Simulation summary

[r2SCAN+rVV10] amorphous SiO2 with 1.4 free OH per nm², ligand transfer O* + CF4 → O-CF3* + F*, which hands F to a top Si atom (originally bonded to 4 O), 1.45 nm² cell (remark: one patch of a glass that a learned potential made; the site is in a strained three-membered ring; the surface is metastable, as it has a lower form): length of the new F-Si bond in the product = 1.58 Å, length of the new C-O bond in the product = 1.32 Å